DFT results

[HSE] β-dinickel diphosphate(1 1 0) slab, 14.9 Å thick film (remark: not the ground state): theoretical bandgap = 4.4 eV